Compound, Space group, System, experiment, Method, Computed bandgap energy [eV]
(NH₄)₄P₄O₁₂, #64, -, -, r2SCAN+rVV10, 5.98
HfTi₂N₄, #15, -, -, DFT (r2SCAN), 1.11
NiTiTe₂, #164, -, -, r2SCAN+rVV10, 0.00
Zn2In2NbN5, P21, -, -, DFT (r2SCAN), 1.81
YNiHfN₃, #12, no spin, -, DFT (r2SCAN), 0.00
Rh2Si2Se, Pbcn, -, -, r2SCAN+rVV10, 0.00
NaAgFe₂S₄, #7, -, -, hybrid DFT (HSE06), 2.23
LaHfTaO₆, #11, -, -, r2SCAN+rVV10, 3.69
CaNiAu5As3, Pm, no spin, -, DFT (r2SCAN), 0.00
manganese difluoride, #60, -, "MnF2 (rutile, P42/mnm): band gap 9.0 eV", r2SCAN+U, 3.71
Cu2Hg2O5, P2/c, -, -, r2SCAN+rVV10, 0.76
Co₂Ni, #164, -, -, r2SCAN+rVV10, 0.00